According to r2SCAN, intermetallic MgZrRuRh in P4̄2m (remark: doubtful) has an energy relative to the F-43m order of 15.99 meV/atom. According to PET-OMAD-S (machine-learned potential), CaTiIrAl in P4/nmm has an energy relative to the F-43m order of 57.79 meV/atom.